Mg2AsP3 (No. 5); DFT (PBEsol); shear sound speed (polycrystalline) 2.671 km s⁻¹; θ_D^el 318.7 K
ScKSe2 (No. 160); hybrid DFT (HSE06); calculated smallest direct gap 2.626 eV
GaIn4As3P2 (No. 160), at 3 GPa; hybrid DFT (HSE06); calculated E_g 0.73 eV
Na3LiTe2 (No. 115); DFT (PBEsol); total (electronic + ionic) dielectric constant 8.7
CrSBr (Pmmn); rVV10; ΔE_f -0.93 eV atom⁻¹
Sc4Se5S (Pm); DFT (PBEsol) (remark: doubtful); total (electronic + ionic) dielectric constant 19.5
LaRhGa3 (No. 107); DFT (r2SCAN); average DOS within approximately ±0.2 eV of the Fermi level 0.556 states/eV per atom
SrIn5 (F-43m); PET-OMAD-S (machine-learned potential); bulk modulus B 39 GPa
Ta2Ru (No. 164); PBEsol+DMFT; maximum dynamically screened moment of a d shell in the paramagnetic state 0.000 Bohr magnetons; largest instantaneous d-shell moment m_inst 1.504 Bohr magnetons; quasiparticle mass renormalisation 1.038
Pd8Si3Ge (No. 107); hybrid DFT (HSE06); average volume per atom 14.7 Å3/atom
VRh (No. 65); BEEF-vdW; calculated E_g 0.00 eV
ZnGa2SiN4 (No. 25); DFT (PBEsol); ΔE_f -0.67 eV atom⁻¹
HfPbO4 (No. 109); PBEsol0; calculated E_g 3.20 eV
MgInAlTe4 (I-4); DFT (PBEsol); long-wavelength refractive index n_∞ averaged over polarisation directions 2.845
Ba2OsInO6 (No. 225); HSEsol (remark: not the ground state); average volume per atom 13.5 Å3/atom
V3Te4 (P63/m); DFT (PBEsol); ΔE_f -0.32 eV atom⁻¹
Mo2S2SeTe (No. 8), -1% biaxial strain in the (100) plane; rVV10 (remark: without LO-TO splitting); highest-frequency Γ mode without LO–TO splitting 407 1/cm
Sr2IrGe (No. 38); DFT (r2SCAN); average volume per atom 28.1 Å3/atom
Zn6S3TeSe2 (No. 5); revTPSS (remark: doubtful: it includes the strain energy of another functional's geometry); ΔE_f -0.61 eV atom⁻¹
C40 tantalum digermanide, at 5 GPa; HSE12s; average DOS within approximately ±0.2 eV of the Fermi level 0.310 states/eV per atom
PbSc2RuO6 (No. 146); MACE-MPA-0 (machine-learned potential); lowest optical phonon frequency at Γ (imaginary shown as negative) 64.37 1/cm
Mg5ZnSSe2Te3 (No. 6); DFT (PBEsol); bulk modulus B 43 GPa
Ta2VCo2Mo (C2/m); hybrid DFT (HSE06); lowest optical phonon frequency at Γ (imaginary shown as negative) 65.95 1/cm
Y2PtAg (No. 38); DFT (PBEsol); bulk modulus B 92 GPa
AuGeAs (No. 160); HLE16; CBM effective mass 0.06 m_e
spinel CdGa2O4 (Fd-3m); DFT (r2SCAN); average volume per atom 11.4 Å3/atom
SrIrSn (No. 129); HISS; calculated E_g 0.00 eV
Ta3W2Nb (No. 123); SevenNet-l3i5 (machine-learned potential); average volume per atom 17.4 Å3/atom
IrCd2 (Fm-3m); N12-SX; average DOS within approximately ±0.2 eV of the Fermi level 0.337 states/eV per atom; avg. Fermi velocity v_F 7.454 10⁵ m/s
Ga2Al2N3Sb (No. 5); r2SCAN+D3(BJ) (remark: doubtful: it includes the strain energy of another functional's geometry); ΔE_f -0.49 eV atom⁻¹
Cd2SiO4 (P-3m1); DFT (PBEsol); average volume per atom 13.1 Å3/atom
1T-MnSe2 (P-3m1); hybrid DFT (HSE06); magnetization M 1.00 μ_B/atom [experimental value: MnSe2 (P-3m1): saturation moment per atom 1.3 μB (monolayer, film, approximate, MBE-grown on GaSe-seeded GaAs)]